First-principles data

crystal  case  method  remark  mixing enthalpy ΔH$_{mix}$ with respect to NbSSe and NbSTe in the same 2D structure [meV atom⁻¹]
Nb3S3Te2Se  sheet  PET-OMat-S (machine-learned potential)  doubtful: the cell and its end members may not have kept one structure  0.586
Nb$_2$S$_2$TeSe  two-dimensional (2D) nanosheet  DFT (LDA)  doubtful: it includes the strain energy of another functional's geometry  5.777